Computed values

Q: What does r2SCAN meta-GGA give for the (102) tetragonal Be2Si2C3 surface in No. 119 (remark: may be polar)?
A: The γ_surf is 2.52 J m⁻².